Q: What does DFT (r2SCAN) give for La2Al2GeS8 (Cmc21) (remark: signs depend on the cell's orientation)?
A: The piezo constant e15 is 0.02 C m⁻², the piezo constant e24 is 0.20 C m⁻², the piezo constant e31 is 0.03 C m⁻², the piezo constant e32 is 0.08 C m⁻² and the piezo constant e33 is 0.73 C m⁻².

Task: estimate the DFT (r2SCAN) result for Tb3Cu3Sb4 (I-43d) (remark: signs depend on the cell's orientation).
Answer: piezo constant e14 -0.69 C m⁻²

Q: What does DFT (r2SCAN) give for Zr2TiSnO8 (P2) (remark: signs depend on the cell's orientation)?
A: The piezo constant e14 is 0.84 C m⁻², the piezo constant e16 is -1.09 C m⁻², the piezo constant e21 is -0.42 C m⁻², the piezo constant e22 is -0.73 C m⁻², the piezo constant e23 is -0.46 C m⁻² and the piezo constant e25 is 0.51 C m⁻².

Q: What does r2SCAN and HSE06 give for BiMg2ZrO6 (R3) (remark: signs depend on the cell's orientation)?
A: The piezo constant e11 is 0.06 C m⁻², the piezo constant e14 is -0.25 C m⁻², the piezo constant e15 is -0.47 C m⁻², the piezo constant e22 is -0.20 C m⁻², the piezo constant e31 is 0.73 C m⁻² and the piezo constant e33 is 0.70 C m⁻².

Task: estimate the r2SCAN and PBEsol+U result for NH4MnAs3S6 (R3) (remark: signs depend on the cell's orientation).
Answer: piezo constant e11 -0.06 C m⁻², piezo constant e14 -0.05 C m⁻², piezo constant e15 -0.26 C m⁻², piezo constant e22 -0.01 C m⁻², piezo constant e31 -0.08 C m⁻² and piezo constant e33 -0.37 C m⁻²

Q: What does DFT (r2SCAN) give for Cu2GaAlSe2S2 (C2) (remark: signs depend on the cell's orientation)?
A: The piezo constant e14 is 0.03 C m⁻², the piezo constant e16 is 0.05 C m⁻², the piezo constant e21 is 0.07 C m⁻², the piezo constant e22 is -0.01 C m⁻², the piezo constant e23 is -0.05 C m⁻² and the piezo constant e25 is 0.02 C m⁻².

Q: What does r2SCAN+U and HSE06 give for MnP4O12 (P21) (remark: signs depend on the cell's orientation)?
A: The piezo constant e34 is 0.08 C m⁻² and the piezo constant e36 is 0.02 C m⁻².

Q: What does r2SCAN+rVV10 and r2SCAN give for GaAlSb2 (P-4m2) (remark: signs depend on the cell's orientation)?
A: The piezo constant e15 is 0.15 C m⁻² and the piezo constant e31 is 0.14 C m⁻².

Task: estimate the r2SCAN+U and HSE06 result for BaCuCoF6 (C2) (remark: signs depend on the cell's orientation).
Answer: piezo constant e14 -0.01 C m⁻², piezo constant e16 0.24 C m⁻², piezo constant e21 0.10 C m⁻², piezo constant e22 0.48 C m⁻², piezo constant e23 0.15 C m⁻² and piezo constant e25 0.15 C m⁻²

Task: estimate the DFT (r2SCAN) result for MgZnGeO4 (P4122) (remark: signs depend on the cell's orientation).
Answer: piezo constant e14 -0.03 C m⁻²

Task: estimate the DFT (r2SCAN) result for La2Cu2O2SeS (P4mm) (remark: signs depend on the cell's orientation).
Answer: piezo constant e15 0.14 C m⁻², piezo constant e31 0.13 C m⁻² and piezo constant e33 0.14 C m⁻²

Q: What does r2SCAN+U and HSE06 give for Zr11VO24 (P1) (remark: signs depend on the cell's orientation)?
A: The piezo constant e11 is 0.28 C m⁻², the piezo constant e12 is -0.17 C m⁻², the piezo constant e13 is 0.08 C m⁻², the piezo constant e14 is 0.02 C m⁻², the piezo constant e15 is -0.07 C m⁻² and the piezo constant e16 is -0.15 C m⁻².

Q: What does r2SCAN+rVV10 and r2SCAN give for SrCaAuSb (F-43m) (remark: signs depend on the cell's orientation)?
A: The piezo constant e14 is -0.04 C m⁻².

Task: estimate the r2SCAN+rVV10 and r2SCAN result for Ag2CdSiTe2Se2 (C2) (remark: signs depend on the cell's orientation).
Answer: piezo constant e14 -0.11 C m⁻², piezo constant e16 0.17 C m⁻², piezo constant e21 0.14 C m⁻², piezo constant e22 0.00 C m⁻², piezo constant e23 -0.17 C m⁻² and piezo constant e25 -0.11 C m⁻²

Q: What does DFT (r2SCAN) give for Ga2Se2S (Cc) (remark: signs depend on the cell's orientation)?
A: The piezo constant e31 is -0.08 C m⁻², the piezo constant e32 is -0.12 C m⁻², the piezo constant e33 is 0.19 C m⁻² and the piezo constant e35 is -0.03 C m⁻².

Task: estimate the DFT (r2SCAN) result for CuGa3P2Se2 (P-4m2) (remark: signs depend on the cell's orientation).
Answer: piezo constant e15 -0.07 C m⁻² and piezo constant e31 -0.07 C m⁻²

Q: What does DFT (r2SCAN) give for melilite-type Sm2Be2GeO7 (remark: signs depend on the cell's orientation)?
A: The piezo constant e14 is 0.22 C m⁻² and the piezo constant e36 is 0.22 C m⁻².

Task: estimate the r2SCAN+rVV10 and r2SCAN result for SrAg2SnSe3S (P1) (remark: signs depend on the cell's orientation).
Answer: piezo constant e21 0.02 C m⁻², piezo constant e22 -0.09 C m⁻², piezo constant e23 -0.05 C m⁻², piezo constant e24 0.08 C m⁻², piezo constant e25 -0.09 C m⁻² and piezo constant e26 0.02 C m⁻²

Q: What does DFT (r2SCAN) give for Zr2NiRuBi2 (I-42d) (remark: signs depend on the cell's orientation)?
A: The piezo constant e14 is 0.64 C m⁻² and the piezo constant e36 is 0.71 C m⁻².

Q: What does DFT (r2SCAN) give for SnNbO4 (Cm) (remark: signs depend on the cell's orientation)?
A: The piezo constant e11 is -0.05 C m⁻², the piezo constant e12 is 1.46 C m⁻², the piezo constant e13 is 1.78 C m⁻², the piezo constant e15 is -0.07 C m⁻², the piezo constant e24 is 0.88 C m⁻² and the piezo constant e26 is 0.37 C m⁻².

Q: What does DFT (r2SCAN) give for wurtzite MgS (remark: signs depend on the cell's orientation)?
A: The piezo constant e15 is -0.19 C m⁻², the piezo constant e31 is -0.26 C m⁻² and the piezo constant e33 is 0.62 C m⁻².

Task: estimate the DFT (r2SCAN) result for epsilon-VO(PO4) (Cc) (remark: signs depend on the cell's orientation).
Answer: piezo constant e11 0.25 C m⁻², piezo constant e12 -0.05 C m⁻², piezo constant e13 0.16 C m⁻², piezo constant e15 0.36 C m⁻², piezo constant e24 0.04 C m⁻² and piezo constant e26 0.01 C m⁻²

Task: estimate the r2SCAN+U and HSE06 result for Bi2FeTiO6 (P1) (remark: signs depend on the cell's orientation).
Answer: piezo constant e21 1.29 C m⁻², piezo constant e22 -2.86 C m⁻², piezo constant e23 -0.13 C m⁻², piezo constant e24 1.61 C m⁻², piezo constant e25 -0.78 C m⁻² and piezo constant e26 -0.07 C m⁻²

Q: What does DFT (r2SCAN) give for SrCaAl2Si2N6 (P1) (remark: signs depend on the cell's orientation)?
A: The piezo constant e11 is 0.15 C m⁻², the piezo constant e12 is -0.40 C m⁻², the piezo constant e13 is -0.30 C m⁻², the piezo constant e14 is 0.12 C m⁻², the piezo constant e15 is 0.17 C m⁻² and the piezo constant e16 is 0.01 C m⁻².